DFT results

Cu5O6 (C2/m) by r2SCAN+rVV10 => calculated density 6.04 g/cm3, energy relative to the most stable decomposition products 34 meV/atom, cohesive energy E_c 4.14 eV/atom, density of states at the Fermi energy 0.17 per eV per atom
triclinic NiMnFe3VO8 (P-1) by r2SCAN+U => mean atomic volume 10.6 Å³ per atom
cubic GaVO4 (Fd-3m), temperature: 1200 by PET-MAD corrected by r2SCAN, by classical dynamics => average coefficient of linear thermal expansion between 300 K and 1200 K from MD simulations using a DFT-corrected machine-learning potential 8.8 ppm/°C
Cs2PbF6 (Amm2) by HSEsol => calculated smallest valence-to-conduction band separation at the same k-point 4.36 eV, calculated density 5.57 g/cm3, energy relative to the most stable decomposition products 97 meV/atom
rhombohedral Ni2BrCl3 (R-3m) by r2SCAN+U => mean atomic volume 21.3 Å³ per atom
hexagonal Na2ZrF6 (P-62m) by DFT-r2SCAN => magnetization M 0.00 Bohr magnetons per atom
Mg2MoB5 (Amm2), no spin by DFT-r2SCAN => mean atomic volume 10.1 Å³ per atom
tetragonal K4NbO4 (I-4) by DFT-r2SCAN => mean atomic volume 26.5 Å³ per atom
orthorhombic Ca3LuSi6 (Amm2) by DFT-r2SCAN => magnetization M 0.00 Bohr magnetons per atom
hexagonal CsBaBi (P6_3/mmc) by PBEsol, at 300 K with vibrations => atomic volume at 300 K with phonon contributions (PBEsol) 43.11 Å³ per atom
Co(OH)2 (C2/m) by DFT-r2SCAN => mean atomic volume 8.0 Å³ per atom
monoclinic PtBr2 (C2/m) by DFT-HSE06 => calculated VBM–CBM gap 1.99 eV
tetragonal RhPt2Al2 (I4/mmm) by DFT-r2SCAN => calculated VBM–CBM gap 0.00 eV
cubic Sc3TlB (Pm-3m) by DFT-PBE => formation energy -0.36 eV/atom
monoclinic MnAlSiN3 (Cc) by DFT-r2SCAN => maximum magnetic moment on an individual atom 3.89 Bohr magnetons, saturation magnetisation μ_0M_s 0.00 T, energy gain of the FM state over the most stable alternative spin configuration -141 meV per magnetic atom
orthorhombic Cs4Ni3RhO8 (Amm2) by DFT-r2SCAN => formation energy -1.26 eV/atom